Calculations on the aqueous cleavage of the Si-N bond of SiCl(OH)2-NHSiH3 (a cluster model of nitride with leftover Cl) by acid hydrolysis with H3O⁺ (3 further explicit waters, etchant at 1 mol/L, associative path) with DLPNO-CCSD(T)/CBS//B3LYP-D4 plus ωB97M-V/SMD solvation (remark: this method missed its lab check) yield a free energy of the product complex with respect to the isolated reactants at 25 °C of -26.0 kJ/mol.
Calculations on SiH3N(C(CH3)(NCH3))(CH3) adsorbed on Si-terminated MnP-type RhSi(011) (axes b < a < c) with rev-vdW-DF2 (remark: this method missed its lab check on binding energies; some starts fell apart, so it may be short-lived) yield a harmonic Gibbs free energy of adsorption at 10 Pa and 200 °C of -0.18 eV, a harmonic Gibbs free energy of adsorption at 10 Pa and 300 °C of 0.12 eV and a harmonic Gibbs free energy of adsorption at 10 Pa and 400 °C of 0.42 eV.
With r²SCAN+rVV10, we obtain for AlN(10-10), with one OH on each top Al and one H on each top N, after adsorbing 2.2 HF per nm² (surface area of 0.93 nm² per cell) (remark: a rebuilt layer, which a real surface needn't reach; from a provisional projection; the starting surface has a lower form) a mean H-N ICOHP for added hydrogen bonded to 1 N of -8.80 eV and an avg. H-N bond order from ICOBI, added H on 1 N of 0.87.
With HSE06+rVV10 on r²SCAN+rVV10 geometries, we obtain for one Ni atom on a substrate-free 1T-PtSe$_2$ single layer with an isolated Se vacancy in the upper atomic plane of Se (remark: not checked against measurements; this method shows no barrier at that structure) a through-layer migration barrier for an atom landing on the lower face, relative to its landing site of -0.03 eV.
With r²SCAN + T-matrix and Boltzmann transport, we obtain for a H atom occupying a P lattice site (H$_{P}$) in zincblende AlP (charge state +2, off-center H, free-carrier scattering neglected, defect concentration 1×10²⁰ cm⁻³) (remark: this method missed its lab check on dopants that give free carriers; the defect's scattering is probably a little low) an average rate of phonon scattering by defects at 1 THz from bond-stiffness changes alone of 0.47 ns⁻¹, an average rate of phonon scattering by defects at 1.5 THz from bond-stiffness changes alone of 3.0 ns⁻¹, an average rate of phonon scattering by defects at 2 THz from bond-stiffness changes alone of 14 ns⁻¹, an average rate of phonon scattering by defects at 3 THz from bond-stiffness changes alone of 190 ns⁻¹, an average rate of phonon scattering by defects at 4 THz from bond-stiffness changes alone of 140 ns⁻¹ and an average rate of phonon scattering by defects at 6 THz from bond-stiffness changes alone of 84 ns⁻¹.
With r²SCAN (VASP), we obtain for C on Si's site at the intrinsic stacking fault on (111) in Si (Fd-3m) (charge 0) (remark: not checked against measurements) a ΔE$_{seg}$ (site adjacent to the fault plane, nearest position, negative = segregation favored) of 0.059 eV, a minimum segregation energy among sites near the fault, negative if attractive of 0.003 eV and a change in fault energy per 1% of sites, estimated for a dilute random solid solution of -1.2 mJ/m².
With DFT-r2SCAN, we obtain for an isolated [2$\bar{1}$$\bar{1}$0] wire in vacuum, 0.75 nm in diameter, of TaN (P$\bar{6}$m2, #187) (wire stoichiometry Ta$_6$N$_6$, 12 atoms in the 1D unit cell) (remark: magnetic here, unlike the bulk, perhaps spuriously) a mean relative bond-length change Δd/d$_0$ on relaxing the ideal bulk-truncated structure of -3.7 % and a maximum internuclear distance across the wire of 6.1 angstrom.
With ωB97M(2)//PBE0-D3(BJ), we obtain for the gas-phase reaction Ag(nacnac) → Ag + nacnac (nacnac: N,N'-dimethyl-2,4-pentanediiminato) (remark: not checked against measurements) a DH_298 (bond dissociation enthalpy) of 227.2 kJ/mol.
With r²SCAN on HSE06 geometries, we obtain for Si on Ga's site next to a vacancy of Ga in beta-Ga2O3 (C2/m) (charge -1, spin 1/2, on the Ga site with 4 O at a mean 1.84 Å and the Ga site with 4 O at a mean 1.84 Å, about Cs symmetry, nucleus: Ga with 4 O at 1.84 Å, 4.24 Å from the atom with the most spin) (remark: this charge is never the stable one) a ⁶⁹Ga quadrupolar coupling constant C$_Q$ of 17.7 MHz and a Voronoi spin population of the atom of 0.004 electrons.
Calculations on the reaction SiH4* + F* → SiH3* + HF* on Mo/Si-terminated tetragonal MoSi2(110) with RPBE//rev-vdW-DF2 (remark: not checked against measurements) yield an energy change of the surface reaction, each species adsorbed on its own of 0.82 eV.
Calculations on an O vacancy with added Cl near the interface of amorphous Al2O3 on bixbyite In2O3(001) (0.0 Å into the bixbyite In2O3 from interface 1) with DFT-r2SCAN (remark: one site in one model; shallow levels aren't counted; includes a wider rearrangement of the stack) yield a stable charge state across the band gap of bixbyite In$_2$O$_3$ of 1 e.
With DFT-r2SCAN, we obtain for the V_Al–I complex in CuAl$_2$ (I4/mcm, #140) (I coordinated by 4 Cu and 11 Al) a ħω_min of the three I normal modes (frozen host) of 11 meV, a second-lowest of the three local vibrational mode energies of I (host atoms fixed) of 14 meV and a ħω_max of the three I modes (fixed host) of 15 meV.